DFT results

With DD-PBE0 on HSE06 geometries, we obtain for the point defect Ti_Zr in m-O₂Zr (charge -1, spin 1/2, about C1 symmetry, nucleus: Zr with 7 O at 2.06 to 2.29 Å, 3.43 Å from the atom with the most spin) an atomic spin population (Voronoi partitioning) of 0.004 electrons.
With r2SCAN on HSE06 geometries, we obtain for the complex formed by a vacant C site and a vanadium-on-Si substitution in 4H-CSi [P6₃mc] (4H polytype, charge +2, spin 1/2, on the hexagonal site of C and the quasi-cubic site of Si, about Cs symmetry, nucleus: Si with 4 C at 1.88 to 1.90 Å, 3.23 Å from the atom with the most spin, mean of 2 alike) an atomic spin population (Voronoi partitioning) of 0.005 electrons.
With PBEsol on HSE06 geometries, we obtain for W_Hf-Ba_Hf in m-HfO₂ (charge -2, spin 1, about C1 symmetry, nucleus: Hf with 7 O at 2.04 to 2.24 Å, 3.35 Å from the atom with the most spin) an atomic spin population (Voronoi partitioning) of 0.011 electrons.
Calculations on the point defect Beᵢ in diamond cubic Si (charge +1, spin 1/2, about D3d symmetry, nucleus: Si with 4 Si at 2.35 to 2.36 Å, 5.25 Å from the atom with the most spin, mean of 6 alike) with r2SCAN on HSE06 geometries yield an atomic spin population (Voronoi partitioning) of 0.005 electrons.
With r2SCAN on HSE06 geometries, we obtain for Ga_As-C_As in zincblende AsGa [F4̄3m] (charge 0, spin 1/2, about Cs symmetry, nucleus: Ga with 4 As at 2.45 to 2.48 Å, 6.04 Å from the atom with the most spin, mean of 2 alike) (remark: probably depends on the cell's size) an atomic spin population (Voronoi partitioning) of 0.013 electrons.
Calculations on La on Zr's site next to W on Hf's site in HfZrO4 [Pc] (polar orthorhombic phase, Hf and Zr in alternate (001) planes, charge -2, spin 3/2, about C1 symmetry, nucleus: Hf with 7 O at 2.04 to 2.25 Å, 3.41 Å from the atom with the most spin) with r2SCAN on HSE06 geometries yield an atomic spin population (Voronoi partitioning) of 0.011 electrons.
Calculations on S_C-O_C in cubic diamond (C) (charge +1, spin 1/2, about Cs symmetry, nucleus: C with 3 C at 1.48 to 1.50 Å, with the most spin) with r2SCAN on HSE06 geometries yield an atomic spin population (Voronoi partitioning) of 0.660 electrons.
With DD-PBE0 on HSE06 geometries, we obtain for Mg on Ga's site next to a vacancy of P in zinc-blende GaP [F-43m] (charge -3, spin 1/2, about Cs symmetry, nucleus: Ga with 4 P at 2.35 to 2.38 Å, 4.17 Å from the atom with the most spin, mean of 2 alike) an atomic spin population (Voronoi partitioning) of 0.026 electrons.
With HSE06, we obtain for the point defect Au_Ti in tetragonal O₃SrTi (charge -2, spin 1/2, about C1 symmetry, nucleus: Au with 6 O at 2.09 to 2.33 Å, part of the defect and with the most spin) (remark: this charge is never the stable one; some of the distortion may be the host's own) an atomic spin population (Voronoi partitioning) of 0.562 electrons, a N_s↑ − N_s↓ in the atom's PAW sphere of -0.012 electrons, an integrated p spin density inside the atomic PAW sphere of -0.007 electrons and an integrated d spin density inside the atomic PAW sphere of 0.579 electrons.
Calculations on N_O-F_O in hexagonal La₂O₃ [P3̄m1] (charge -1, spin 1/2, on the O site with 6 La at a mean 2.73 Å and the O site with 4 La at a mean 2.39 Å, about Cs symmetry, nucleus: La with 6 O at 2.37 to 2.97 Å and 1 N at 2.40 Å, 3.82 Å from the atom with the most spin) with DD-PBE0 on HSE06 geometries (remark: this charge is never the stable one; the defect's images may have set the spin's place) yield an atomic spin population (Voronoi partitioning) of 0.091 electrons.
Calculations on the point defect Rhᵢ in α-Al₂O₃ [R3̄c] (charge +2, spin 1/2, about Ci symmetry, nucleus: Rh with 6 O at 2.01 to 2.16 Å and 2 Al at 2.27 to 2.28 Å, part of the defect and with the most spin) with r2SCAN on HSE06 geometries yield an atomic spin population (Voronoi partitioning) of 0.705 electrons.
With HSE06, we obtain for Hᵢ-Hᵢ in zircon (O₄SiZr) (charge -1, spin 1/2, about C1 symmetry, nucleus: Zr with 8 O at 2.15 to 2.30 Å and 2 H at 2.29 to 2.46 Å, 3.63 Å from the atom with the most spin) (remark: this charge is never the stable one) an atomic spin population (Voronoi partitioning) of 0.101 electrons, a N_s↑ − N_s↓ in the atom's PAW sphere of 0.009 electrons and an integrated d spin density inside the atomic PAW sphere of 0.085 electrons.
With PBEsol on HSE06 geometries, we obtain for the point defect Hg_Sn in tetragonal rutile O₂Sn (charge +1, spin 1/2, about C2h symmetry, nucleus: Hg with 6 O at 2.04 to 2.21 Å, part of the defect, 2.21 Å from the atom with the most spin) an atomic spin population (Voronoi partitioning) of 0.171 electrons.
Calculations on interstitial Ti in diamond-cubic Ge [Fd-3m] (at the measured lattice, charge +1, spin 3/2, about Td symmetry, nucleus: Ge with 4 Ge at 2.45 Å, 6.33 Å from the atom with the most spin, mean of 24 alike) with HSE06 yield an atomic spin population (Voronoi partitioning) of 0.004 electrons and an integrated p spin density inside the atomic PAW sphere of 0.001 electrons.